Calculated properties

When the gas-phase dissociative electron attachment e⁻ + GeCl3(Me-amd) → GeCl3 + Me-amd⁻ (Me-amd: N,N'-dimethylacetamidinato) is calculated with PBE0-D3(BJ)//ωB97X-D3(BJ) (remark: not checked against measurements), the 0 K thermochemical limit for the reaction is 1.65 eV.
When the gas-phase ion-pair formation e⁻ + MoSCl3 → MoCl3⁺ + S⁻ + e⁻ is calculated with PBE0-D3(BJ)//ωB97X-D3(BJ) (remark: not checked against measurements), the 0 K thermochemical limit for the reaction is 10.86 eV.
When the gas-phase dissociative ionization e⁻ + ZnMe(nBu) → ZnMe + nBu⁺ (rearranged) + 2 e⁻ is calculated with B2GP-PLYP-D3(BJ)//ωB97X-D3(BJ) (remark: not checked against measurements), the 0 K thermochemical limit for the reaction is 9.92 eV.
When the gas-phase dissociative electron attachment e⁻ + ZrCl3(OiPr) → ZrCl3⁻ + OiPr is calculated with B2GP-PLYP-D3(BJ)//ωB97X-D3(BJ) (remark: not checked against measurements; a ground state's spin is unsure; spin-contaminated), the 0 K thermochemical limit for the reaction is 3.96 eV.
When the gas-phase dissociative ionization e⁻ + AlH(NHMe) → Al(NHMe) + H⁺ + 2 e⁻ is calculated with B2GP-PLYP-D3(BJ)//ωB97X-D3(BJ) (remark: not checked against measurements), the 0 K thermochemical limit for the reaction is 15.34 eV.
When the gas-phase dissociative ionization e⁻ + GaHMeCl → GaHCl⁺ + CH3 + 2 e⁻ is calculated with PBE0-D3(BJ)//ωB97X-D3(BJ) (remark: not checked against measurements), the 0 K thermochemical limit for the reaction is 10.67 eV.
We ran B2GP-PLYP-D3(BJ)//ωB97X-D3(BJ) on the process e⁻ + C$_2$H$_5$I → CH$_2$I⁻ + CH$_3$ (DEA, gas phase) (parent molecule: iodoethane) (remark: not checked against measurements) and found that its 0 K thermochemical limit for the reaction is 2.71 eV.
When the gas-phase DEA reaction RhClBr + e⁻ → RhCl⁻ + Br is calculated with r2SCAN-D4//ωB97X-D3(BJ) (remark: not checked against measurements), the 0 K thermochemical limit for the reaction is 1.35 eV.
We ran ωB97M-V//ωB97X-D3(BJ) on the gas-phase dissociative ionization e⁻ + AlBr3(NHMe2) → AlBr2(NHMe2)⁺ + Br + 2 e⁻ (remark: not checked against measurements) and found that its 0 K thermochemical limit for the reaction is 10.36 eV.
We ran PBE0-D3(BJ)//ωB97X-D3(BJ) on the gas-phase dissociative electron attachment e⁻ + i-C3F7OCH3 → CH3OCFCF3⁻ + CF3 (parent molecule: heptafluoroisopropyl methyl ether) (remark: not checked against measurements) and found that its 0 K thermochemical limit for the reaction is 2.23 eV.
When the process e⁻ + MoF(OH) → MoF⁻ + OH (DEA, gas phase) is calculated with r2SCAN-D4//ωB97X-D3(BJ) (remark: not checked against measurements; a ground state's spin is unsure), the 0 K thermochemical limit for the reaction is 3.50 eV.
We ran ωB97M-V//ωB97X-D3(BJ) on the gas-phase dissociative electron attachment e⁻ + GeHMe2 → GeMe2 + H⁻ (remark: not checked against measurements; a structure keeps a stray imaginary mode) and found that its 0 K thermochemical limit for the reaction is 1.46 eV.
We ran ωB97M-V//ωB97X-D3(BJ) on dissociative electron attachment to gas-phase Co(CO)(NO)(PH3) producing Co(NO)(PH3)⁻ and CO (remark: not checked against measurements; unsure, as CCSD(T) disagrees; spin-contaminated) and found that its 0 K thermochemical limit for the reaction is 0.76 eV.
When the gas-phase dissociative ionization e⁻ + MoF5(OH) → MoF4(OH) + F⁺ + 2 e⁻ is calculated with CCSD(T)//ωB97X-D3(BJ) (remark: not checked against measurements; some of this molecule's thresholds have a large triples correction), the 0 K thermochemical limit for the reaction is 20.80 eV.
We ran ωB97M-V//ωB97X-D3(BJ) on the gas-phase dissociative electron attachment e⁻ + Si(allyl)F3 → SiF3 + allyl⁻ (remark: not checked against measurements) and found that its 0 K thermochemical limit for the reaction is 3.19 eV.
When the gas-phase dissociative ionization e⁻ + InMe2(vinyl) → InMe(vinyl) + CH3⁺ + 2 e⁻ is calculated with PBE0-D3(BJ)//ωB97X-D3(BJ) (remark: not checked against measurements), the 0 K thermochemical limit for the reaction is 12.61 eV.